DFT results

AuCuCl6 (space group R-3, no. 148); SevenNet-l3i5 (machine-learned potential) (remark: without LO-TO splitting); highest phonon wavenumber at q = 0 (without LO–TO splitting) 274 1/cm
Sc2ZrTiCo4 (space group P4/mmm, no. 123); MACE-MPA-0 (machine-learned potential) (remark: without LO-TO splitting); highest phonon wavenumber at q = 0 (without LO–TO splitting) 273 1/cm
CsRbMg2SbP (space group P-3m1, no. 164); PET-OMat-S (machine-learned potential) (remark: without LO-TO splitting); highest phonon wavenumber at q = 0 (without LO–TO splitting) 313 1/cm
CuAuAgSn2 (space group P3m1); GGA-PBEsol (remark: without LO-TO splitting); highest phonon wavenumber at q = 0 (without LO–TO splitting) 185 1/cm